Computed values

Cd3Se2Te [I-4m2], Se_i^{×}, 30-atom cell, from the pure elements | SOGGA (remark: doubtful: it includes the strain energy of another functional's geometry) | formation energy E_f: 0.9 eV
CaPt2AlGe [P4/nmm], neutral Ca-on-Al antisite, 30-atom cell, from the pure elements | DFT (PBEsol) | formation energy E_f: 1.5 eV
CuH3NCl [I213], neutral Cu vacancy, 48-atom cell, from the pure elements | DFT (r2SCAN) | formation energy E_f: 1.3 eV
TaW4 [I4/m], V_W^{×}, 25-atom cell, Ta-rich | DFT (r2SCAN) | formation energy E_f: 4.3 eV
MnCr2WO8 [Cmmm], V_O^{×} (next to 1 Cr, 1 Mn and 1 W), 24-atom cell, from the pure elements | DFT (r2SCAN) (remark: not the ground state) | formation energy E_f: 3.7 eV
Ge3Si [Pm], V_Ge^{×} (site 3 of 12), 64-atom cell, Si-rich | DFT-LDA (remark: doubtful: it includes the strain energy of another functional's geometry) | formation energy E_f: 2.9 eV
MoRhP [Pnma], P_Rh^{×}, 24-atom cell, from the pure elements | hybrid DFT (HSE06) (remark: doubtful: it includes the strain energy of another functional's geometry) | formation energy E_f: 4.0 eV
Y3PtAu2In3 [P31m], H_i^{×}, 27-atom cell, from the pure elements | SCAN+rVV10 (remark: doubtful: it includes the strain energy of another functional's geometry) | formation energy E_f: -0.3 eV
YSc3Zn8 [P3m1], Zn_Sc^{×} (next to 3 Sc, 1 Y and 12 Zn), 36-atom cell, from the pure elements | DFT (PBEsol) | formation energy E_f: 0.6 eV
Hf3Ti2C2N3 [R-3m], V_Hf^{×} (next to 6 N), 40-atom cell, from the pure elements | DFT (PBEsol) | formation energy E_f: 3.0 eV
Al4N2PAs [R3m], neutral P-on-As antisite, 32-atom cell, from the pure elements | LAK (remark: doubtful: it includes the strain energy of another functional's geometry) | formation energy E_f: -0.9 eV
Fe4CoNi3B4 [Amm2], neutral Ni-on-Fe antisite (next to 4 B, 1 Co, 3 Fe and 7 Ni), 36-atom cell, from the pure elements | DFT (r2SCAN) | formation energy E_f: -0.1 eV
Co5NiS8 [I-4m2], Ni_S^{×} (next to 3 Co and 1 Ni), 28-atom cell, from the pure elements | GAM | formation energy E_f: 2.4 eV
RuRh5Pd2 [I4/mmm], V_Ru^{×}, 32-atom cell, from the pure elements | r²SCAN+D3(BJ)+SOC (remark: doubtful: it includes the strain energy of another functional's geometry) | formation energy E_f: 2.0 eV
LiZr3 [I4/mmm], Li_Zr^{×} (site 2 of 2), 32-atom cell, Zr-rich | hybrid DFT (HSE06) (remark: doubtful: it includes the strain energy of another functional's geometry) | formation energy E_f: -0.3 eV
CoGa4Al [I4/mcm], V_Co^{×}, 24-atom cell, from the pure elements | MACE-MPA-0 (machine-learned potential) | formation energy E_f: 1.7 eV
KLiCu2Cl4 [I222], neutral Li-on-Cu antisite, 32-atom cell, from the pure elements | MS1 (remark: doubtful: it includes the strain energy of another functional's geometry) | formation energy E_f: -2.6 eV
K2B2S7 [P-1], V_S^{×} (site 3 of 4), 44-atom cell, from the pure elements | DFT-LDA (remark: doubtful: it includes the strain energy of another functional's geometry) | formation energy E_f: 1.1 eV
As [P-3m1], As_i^{×}, 36-atom cell, from the pure elements | r²SCAN+D4 | formation energy E_f: 2.0 eV
WRh7 [Fm-3m], V_Rh^{×} (next to 12 Rh), 32-atom cell, Rh-rich | r²SCAN-L (remark: doubtful) | formation energy E_f: 1.7 eV
Ta3W3Mo2 [Amm2], neutral Ta vacancy (next to 2 Mo, 2 Ta and 4 W), 32-atom cell, from the pure elements | DFT (PBEsol) | formation energy E_f: 4.4 eV
Hg3Zn2Se2Te3 [Cm], V_Te^{×} (site 3 of 3), 30-atom cell, from the pure elements | r²SCAN+rVV10+SOC (remark: doubtful: it includes the strain energy of another functional's geometry) | formation energy E_f: 1.7 eV
Ga5AlSb6 [Pm], Ga_Sb^{×} (site 3 of 6), 24-atom cell, from the pure elements | r²SCAN+SOC (remark: doubtful: it includes the strain energy of another functional's geometry) | formation energy E_f: 1.5 eV
TaWS4 [Pmmn], Ta_W^{×}, 24-atom cell, from the pure elements | rev-vdW-DF2 (remark: doubtful: it includes the strain energy of another functional's geometry) | formation energy E_f: -0.7 eV
Sr2Pt3PdAl4 [P-4m2], V_Pt^{×} (4-fold site), 30-atom cell, from the pure elements | DFT-LDA (remark: doubtful: it includes the strain energy of another functional's geometry) | formation energy E_f: 2.5 eV
Ca2Al2Se5 [P-3m1], Se_i^{×}, 36-atom cell, from the pure elements | MACE-MPA-0+D3(BJ) (machine-learned potential) | formation energy E_f: 1.0 eV
Cr2Ru [Fd-3m], V_Cr^{×}, 24-atom cell, Ru-rich | vdW-DF-C09 (remark: doubtful: it includes the strain energy of another functional's geometry) | formation energy E_f: 1.9 eV
Ga5Al2As5Sb2 [P1], Al_As^{×} (site 1 of 5), 28-atom cell, from the pure elements | DFT (r2SCAN) | formation energy E_f: 2.4 eV
LaAuCu4 [F-43m], Cu_Au^{×}, 24-atom cell, from the pure elements | SevenNet-0 (machine-learned potential) | formation energy E_f: 0.9 eV
Zr3C2 [R-3m], neutral C vacancy, 35-atom cell, C-rich | hybrid DFT (HSE06) (remark: doubtful: it includes the strain energy of another functional's geometry) | formation energy E_f: 2.7 eV
YWN3 [Pmc21], V_N^{×} (site 1 of 3), 30-atom cell, from the pure elements | r²SCAN+D3(BJ) (remark: doubtful: it includes the strain energy of another functional's geometry) | formation energy E_f: 3.0 eV
KThCuS3 [Cmcm], neutral Cu vacancy, 36-atom cell, from the pure elements | MACE-MPA-0 (machine-learned potential) | formation energy E_f: 0.5 eV